{"compound": "substitutional N on the O site near the interface of SiO2 on the polar faces of Al0.25Ga0.75N", "system": "5.5 Å into the amorphous SiO2 from interface 2, the N face, (000-1), of Al0.25Ga0.75N against SiO2, at a site bonded to 2 Si", "method": "HSE06", "remark": "one site in one model; shallow levels aren't counted; a more oxidized form may be more stable; its depth differs with its charge", "stable charge with the Fermi level at the VBM of Al0.25Ga0.75N [e]": 3, "stable charge with the Fermi level at the CBM of Al0.25Ga0.75N [e]": -1}
{"compound": "Se atom taking the place of an N dangling-bond atom backed by two Si and one Al, near the interface of Si3N4 deposited on polar-face Al0.25Ga0.75N", "system": "1.1 Å into the amorphous Si3N4 from interface 1, the metal face, (0001), of Al0.25Ga0.75N against Si3N4", "method": "HISS", "remark": "one site in one model; shallow levels aren't counted; the defect moves or rebonds away from this site; the carrier is trapped on other atoms nearby", "stable charge with the Fermi level at the VBM of Al0.25Ga0.75N [e]": 2, "stable charge with the Fermi level at the CBM of Al0.25Ga0.75N [e]": 0.00}